First-principles data

amorphous SiO2, one CO2 molecule, at one cell's bottleneck, in a ring of 8 Si and 8 O atoms, centred 2.31 Å from the nearest atom of the undisturbed glass, closest contact C to O 2.62 Å by PBE0-D3(BJ) on r²SCAN+rVV10 geometries (remark: not checked against measurements; a learned potential made the glass) => activation energy for permeation, from the gas phase to the top of the easiest path through the glass 0.88 eV, migration energy Em (deepest site to the peak of the lowest-barrier path across the glass) 1.23 eV